Calculated properties

According to r2SCAN+U, a neutral O vacancy (V_{O}) in NpNa4O5 [I4/m] (O-rich) has a formation enthalpy of 4.36 eV.
At the r²SCAN level, Sr2Rh2Sb [C2/c] shows a shear modulus G of 31 GPa and a modulus of elasticity of 80 GPa.
According to r2SCAN+rVV10, Y7Sn3C2 [I4/mmm] has a net magnetization of 0.00 μB per atom.
According to HSE06, NaSi2N3 [Cmc2_1] has a calculated minimum direct energy gap of 5.92 eV.